Ga2AlAs3 [P3m1], neutral Ga-on-As antisite (next to 1 Al and 3 Ga), under +3% of biaxial strain in the (0001) plane ({111} on the underlying cubic axes), 24-atom cell by PBEsol -> mean radial shift ⟨Δr⟩ of the defect's first neighbours (negative if inward) 0.013 angstrom, max. displacement of host atoms 0.070 angstrom